Crystal  Space group  System  Method  Remark  Result
Al4BAs3Sb2  R3m  -  PBEsol  -  elastic stiffness constant C44 29.45 GPa; Hill-averaged Poisson ratio 0.294; empirical Vickers hardness estimate 4.763 GPa; polycrystalline P-wave velocity 5.099 km s⁻¹; S-wave velocity of the polycrystalline material 2.756 km s⁻¹; Debye temperature from elastic constants 319.8 K
SnHfO3  R3m  -  mBEEF  -  volume 14.2 Å3/atom
BTaO4  F-43m, no. 216  -  MS0  -  formation energy -2.70 eV per atom
RhAgCaH6  F-43m, no. 216  +1.5% uniaxial strain along [001], other dimensions held  DD-r²SCANH  -  theoretical lowest direct band-gap energy E_dir 5.180 eV
GaAl3P3Sb  Pmm2  -  DD-r²SCANH  -  theoretical lowest direct band-gap energy E_dir 1.699 eV
Ti2Ag2Cu2InAl  P-4m2  -  r²SCAN+rVV10  -  volume 15.5 Å3/atom
Ba4Hf3O10  I4/mmm  -  HSE06  -  theoretical energy gap 5.18 eV
ZnCdMg2Se4  R3m, no. 160  on the lattice of Mg2CdZnS4  B1WC  -  theoretical energy gap 2.61 eV
Hf2LiN3  P-3m1, no. 164  -  PBE0-1/3  -  theoretical lowest direct band-gap energy E_dir 5.151 eV
ScLiTe2  P-3m1, no. 164  -  LDA  -  volume 23.8 Å3/atom
Al2BiSbO8  Immm  -  MACE-MPA-0 (machine-learned potential)  without LO-TO splitting  highest-frequency Γ mode without LO–TO splitting 710 1/cm
SnInCu  P21/m, no. 11  -  PBEsol  -  volume 21.2 Å3/atom